DFT results

We ran HSE on AuCd5 [P-62m] and found that its density of states within about 0.2 eV of the Fermi level is 0.178 states/eV per atom.
When Sr2CaLaIr [P4/mmm] is calculated with HSE, the density of states within about 0.2 eV of the Fermi level is 0.604 states/eV per atom, the shear modulus (Hill average) is 17.53 GPa, the Young's modulus (Hill average) is 44.31 GPa, the elastic constant C11 is 52.61 GPa, the elastic constant C12 is 9.70 GPa and the elastic constant C13 is 20.38 GPa.
When In [Cmcm] is calculated with HSE12s, the density of states within about 0.2 eV of the Fermi level is 0.422 states/eV per atom.
We ran HSE12 on Cu4P [I4/m] and found that its density of states within about 0.2 eV of the Fermi level is 0.202 states/eV per atom.
We ran GGA-PBEsol on LuCoSi [P4/nmm] and found that its density of states within about 0.2 eV of the Fermi level is 0.759 states/eV per atom.
We ran GGA-PBEsol on SrCa2Ga4 [Immm] and found that its density of states within about 0.2 eV of the Fermi level is 0.611 states/eV per atom, its shear modulus (Hill average) is 28.78 GPa, its Young's modulus (Hill average) is 70.57 GPa, its Poisson's ratio (Hill average) is 0.226, its longitudinal speed of sound in a polycrystal is 4.415 km/s and its transverse speed of sound in a polycrystal is 2.626 km/s.
When In2B2AsP3 [P3m1] is calculated with r²SCAN, the density of states within about 0.2 eV of the Fermi level is 0.284 states/eV per atom.
When Hf2MoVN2 [Pm] is calculated with DFT-LDA, the density of states within about 0.2 eV of the Fermi level is 0.597 states/eV per atom.